First-principles data

[DFT (PBEsol)] anatase TiO₂ with 3 Ti replaced by B plus 1 B interstitial per 12 f.u., lowest-energy config. found, stress σ = 0 (remark: the same calculation in r2SCAN+rVV10 missed its lab check; the rutile cell is partly reconstructed; the rutile cell can't hold a distortion that may lower it; these methods wrongly put other TiO2 phases below rutile): energy relative to the rutile phase = -1.8 meV per formula unit
[DFT (LDA)] anatase TiO2 with 2 In for Ti and 1 O vacancy in 24 formula units, lowest arrangement found, stress-free (remark: the same calculation in r2SCAN+rVV10 missed its lab check; the rutile cell can't hold a distortion that may lower it; these methods wrongly put other TiO2 phases below rutile): energy relative to the rutile phase = -19.7 meV per formula unit
[DFT (LDA)] α-PbO2-type TiO2 with 4 Sb for Ti and 1 Ti vacancy in 12 formula units, lowest-energy config. found, stress σ = 0 (remark: the same calculation in r2SCAN+rVV10 missed its lab check; the rutile cell can't hold a distortion that may lower it; these methods wrongly put other TiO2 phases below rutile; the α-PbO2-type cell's phonons weren't tested): energy relative to the rutile phase = -30.9 meV per formula unit
[r²SCAN+rVV10] (In, Mo) co-doped anatase TiO₂ (2 In_Ti + 1 Mo_Ti in 16 f.u.), lowest-energy config. found, stress σ = 0 (remark: this method missed its lab check; the rutile cell can't hold a distortion that may lower it; these methods wrongly put other TiO2 phases below rutile): energy relative to the rutile phase = 28.6 meV per formula unit
[DFT (PBEsol)] anatase TiO2 with 1 Y for Ti and 1 P for Ti in 16 formula units, lowest arrangement found, stress-free (remark: the same calculation in r2SCAN+rVV10 missed its lab check; the rutile cell can't hold a distortion that may lower it; these methods wrongly put other TiO2 phases below rutile): energy relative to the rutile phase = -61.1 meV per formula unit
[HSE06 on r²SCAN+rVV10 geometries] cell of 16 TiO₂ units in the α-PbO₂ structure with 1 Ti exchanged for In and 1 O for F, lowest-energy config. found, stress σ = 0 (remark: the same calculation in r2SCAN+rVV10 missed its lab check; these methods wrongly put other TiO2 phases below rutile; the α-PbO2-type cell's phonons weren't tested): energy relative to the rutile phase = -4.4 meV per formula unit